r2SCAN+rVV10 run on CoSn-type PbRh finished: G-modulus = 60 GPa, Young's modulus = 157 GPa
r2SCAN run on SnPtTb2 (P21/m, monoclinic) finished: G-modulus = 37 GPa, Young's modulus = 96 GPa